DFT results

With GGA-PBEsol, we obtain for Pt4Zn (space group I4/m, tetragonal) a C33 of 307.0 GPa, a C44 of 87.02 GPa, a ν_VRH of 0.383, a longitudinal sound speed in the polycrystalline material of 4.187 km/s, a transverse elastic wave velocity in the polycrystal of 1.825 km/s and a θD^el of 250.4 K. With GGA-PBEsol, we obtain for Cu2Ga2SeTe3 (space group C2, monoclinic) (remark: without LO-TO splitting) a highest phonon wavenumber at q = 0 (without LO–TO splitting) of 223 cm⁻¹.